Formula, Symmetry, Case, Method, Calculated Eg^dir [eV]
PbSiP2, R3m, -1.6% biaxial strain in the (0001) plane, HSE06, 1.744